Computed values

* Rb3AuI2 (I4/mmm, tetragonal), neutral hydrogen at an interstitial site, 30 atoms per supercell: PBEsol+D3(BJ) (remark: doubtful) calculated widest band gap in the vicinity of the Fermi level 1.503 eV
* Mg3ZnIn (C2/m, monoclinic), (100) slab, t_film = 10.0 Å: SCAN+rVV10 work function Φ 3.6 eV
* SrPtGa3 (Cmcm, orthorhombic), (100) slab, t_film = 12.6 Å: GGA-PBEsol surface energy σ 1.2 J/m²
* Ca2Cu3, film, in (10-10) orientation,, roughly 11 Å in thickness, outermost Ca sites occupied by Li: GGA-PBEsol (remark: doubtful) electronic density of states near the Fermi level (within about 0.2 eV) 0.618 states/eV per atom
* Hf2SnGeO8 (Cmm2, orthorhombic), neutral germanium on the tin site, 48 atoms per supercell: r²SCAN calculated widest band gap in the vicinity of the Fermi level 3.076 eV, calculated occupied-unoccupied gap 3.076 eV
* SrCoAsO6 (P312, trigonal): HSE formation energy from the elements -1.5 eV per atom
* chalcopyrite cadmium silicon arsenide, tin substitutional on cadmium, substituted fraction x = 1/8: LDA highest spin moment of any atom 0.000 μB
* cubic perovskite thallium manganese chloride, neutral thallium monovacancy, 30-atom supercell, elemental reference states: LDA (remark: doubtful: it includes the strain energy of another functional's geometry) E_form 2.3 eV